First-principles data

Calculations on RuO4 adsorbed on (101)-oriented α-cristobalite SiO₂ with surface Si–H species at an areal density of 4.9 nm⁻² (1.63 nm² supercell) with r2SCAN+rVV10 (remark: a lower, reacted state exists) yield a change in the cell's dipole moment on adsorption (positive if its positive end points outward) of -0.03 e Å, a zero-point correction to the adsorption energy of 0.01 eV and a harmonic entropy of adsorption (250 °C, 1 bar) of -133 J/(mol K).